Computed values

a freestanding (011)-oriented antipolar Pbca HfO2 thin film with a thickness of 8 cation layers (indexed on a 10.0 × 5.2 × 5.0 Å cell, with 3 H2O taken up on each face per 72 Å² cell) was studied in PBEsol on r2SCAN+rVV10 geometries (remark: not checked against measurements; sensitive to the arrangement of H), where its absolute difference in E_vac between the top and bottom surfaces equals 0.01 eV.